clean Ru(0001), dimethylbis(methylcyclopentadienyl)hafnium adsorbed on a full inhibitor layer of butanethiol (bound by BuSH → C4H9S* + ½ H2; 5.7 per nm²), in-plane cell area 1.57 nm² | transition-state theory on r²SCAN+rVV10 (remark: not checked against measurements; with estimated vibrations) | log10 of the molecular desorption rate constant in s⁻¹ at 150 °C 12.6
bare W(110), (cyclopentadienyl)trimethoxohafnium adsorbed on a full inhibitor layer of aniline (bound by aniline → C6H6N* + ½ H2; 2.7 per nm²), less one molecule per cell,, 1.48 nm² cell | transition-state theory on optB88-vdW//r²SCAN+rVV10 (remark: not checked against measurements; with estimated vibrations) | log10 of the molecular desorption rate constant in s⁻¹ at 150 °C 11.8
bare TiN(100), Mo(CO)6 adsorbed on a full inhibitor layer of benzotriazole (bound by benzotriazole → C6H4N3* + ½ H2; 5.0 per nm²), less one molecule per cell,, 1.78 nm² cell | transition-state theory on optB88-vdW//r²SCAN+rVV10 (remark: not checked against measurements; with estimated vibrations) | log10 of the molecular desorption rate constant in s⁻¹ at 150 °C 11.8 | log10 of the molecular desorption rate constant in s⁻¹ at 250 °C 12.7
hydroxylated monoclinic HfO2(-111), with 2.3 terminal OH and 2.3 bridging OH per nm², HfCl4 adsorbed on a full inhibitor layer of aniline (bound by aniline + OH* → C6H6N* + H2O; 4.6 per nm²), 1.31 nm² cell | transition-state theory on ωB97M-V//r²SCAN+rVV10 (remark: not checked against measurements; with estimated vibrations) | log10 of the molecular desorption rate constant in s⁻¹ at 150 °C 12.5
clean Cu(111), bis(diethylamino)silane adsorbed on a full inhibitor layer of butanethiol (bound by BuSH → C4H9S* + ½ H2; 6.1 per nm²), less one molecule per cell,, in-plane cell area 1.48 nm² | transition-state theory on optB88-vdW//r²SCAN+rVV10 (remark: not checked against measurements; with estimated vibrations) | log10 of the molecular desorption rate constant in s⁻¹ at 150 °C 8.9 | log10 of the molecular desorption rate constant in s⁻¹ at 250 °C 10.8 | log10 of the molecular desorption rate constant in s⁻¹ at 350 °C 12.1
dehydrated a-SiO$_2$ (1.4 free OH nm⁻², strained and exposed Si), H2 adsorbed on a full inhibitor layer of aniline (bound by aniline → C6H6N* + H*; 1.4 per nm²), in-plane cell area 1.45 nm² | transition-state theory on optB88-vdW//r²SCAN+rVV10 (remark: r2SCAN+rVV10 missed its lab check on layers' densities and losses; one patch of a glass that a learned potential made; the slab has a lower form) | log10 of the molecular desorption rate constant in s⁻¹ at 250 °C 13.0 | log10 of the molecular desorption rate constant in s⁻¹ at 350 °C 13.0 | log10 of the molecular desorption rate constant in s⁻¹ at 450 °C 13.0
H-passivated Si(110) with a single H bonded to every outermost Si atom, Si3H8 adsorbed, in-plane cell area 1.25 nm² | transition-state theory on optB88-vdW//r²SCAN+rVV10 (remark: not checked against measurements) | log10 of the molecular desorption rate constant in s⁻¹ at 150 °C 11.7 | log10 of the molecular desorption rate constant in s⁻¹ at 250 °C 12.6
amorphous Si3N4 with 4.3 NH2 and 4.3 NH per nm², carrying the product of RuCpEt(CO)2 → RuC9H10O2* (with new covalent bonds), H2 adsorbed, in-plane cell area 1.16 nm² | transition-state theory on optB88-vdW//r²SCAN+rVV10 (remark: not checked against measurements; one patch of a glass that a learned potential made; the reference surface relaxed to a lower form; the slab has a lower form) | log10 of the molecular desorption rate constant in s⁻¹ at 150 °C 12.7 | log10 of the molecular desorption rate constant in s⁻¹ at 250 °C 12.7 | log10 of the molecular desorption rate constant in s⁻¹ at 350 °C 12.8 | log10 of the molecular desorption rate constant in s⁻¹ at 450 °C 12.8
Mo(110), with half a layer of O in threefold hollows (2×1), bis(ethylcyclopentadienyl)ruthenium adsorbed on a full inhibitor layer of aniline (bound by aniline → C6H6N* + ½ H2; 3.9 per nm²), 1.82 nm² cell | transition-state theory on rev-vdW-DF2//r²SCAN+rVV10 (remark: not checked against measurements; with estimated vibrations) | log10 of the molecular desorption rate constant in s⁻¹ at 150 °C 12.4
hydrogen-passivated Si$_{0.5}$Ge$_{0.5}$(100)-(2×1) surface with a single H on every dimer atom, tricarbonyl(2,3-dimethylbutadiene)ruthenium adsorbed, in-plane cell area 1.22 nm² | transition-state theory on r²SCAN+rVV10 (remark: not checked against measurements; one random arrangement of the alloy) | log10 of the molecular desorption rate constant in s⁻¹ at 150 °C 12.3